Calculated properties

formula  symmetry  functional  result
MoWS2Te2  No. 8  r2SCAN  hole conductivity effective mass (directional harmonic mean) 1.351 m_0
Al2PAs  Cm  GFN1-xTB (tight binding)  V/N 21 A^3/atom